{"formula": "LaPt12B6", "sg": "R-3m", "xc": "LDA", "computed E_g [eV]": 0.00}
{"formula": "α-tin monoselenide", "xc": "HSEsol", "computed E_g [eV]": 0.91, "observed": "band gap = 0.88 eV (B29)"}
{"formula": "BaNiPb₂", "sg": "Cmcm, No. 63", "case": "+1% axial strain in the [100] direction", "xc": "HSE03", "computed E_g [eV]": 0.00}
{"formula": "C₁₄H₈CuAs₆O₂", "sg": "P1̄, No. 2", "case": "at p = 3 GPa", "xc": "HSE06+D3(BJ)", "computed E_g [eV]": 0.00}